First-principles data

With MACE-MPA-0 (machine-learned potential), we obtain for orthorhombic PtSi (#62) (uniaxial strain ε = -1% along [001]) (remark: without LO-TO splitting) a highest-frequency Γ mode without LO–TO splitting of 376 cm⁻¹.

Calculations on PdRuSi₂ (#123) with SG4 yield a calculated bandgap energy of 0.00 eV.